formula & space group & method & remark & energy of mixing from GaP and GaAs in the F-43m structure [meV/atom] \\
\hline
Ga4AsP3 & P-43m & DFT-LDA & - & 5.840 \\
CuAu-ordered Ga2AsP & - & revPBE & doubtful: it includes the strain energy of another functional's geometry & 9.385 \\
Ga4As3P & P-43m & GGA-PBE & - & 5.934 \\